Calculated properties

## Sn3SeTe2 (P-3m1), (10-10) surface, 15.1 Å film
DFT (PBEsol) results
electron affinity χ: 4.16 eV

## HfSiV (P4/nmm)
PET-OMAD-S (machine-learned potential) results
formation energy from the elements: -0.77 eV atom⁻¹